At the DFT-r2SCAN level, a crystalline VN electrode on a-HfO2, interfacial oxygen 2 nm⁻² (remark: a learned potential made the glass) shows a work function of the parted electrode of 4.785 eV and a unrelaxed work of separation of 2.576 J/m².

According to a dielectric-dependent hybrid + SOC, KTa0.75Nb0.25O3/PbTiO3 on KTa0.75Nb0.25O3(001) has a hole barrier from the first layer into the second of -1.130 eV, a calculated first layer's gap of 3.450 eV and a calculated second layer's gap of 2.366 eV.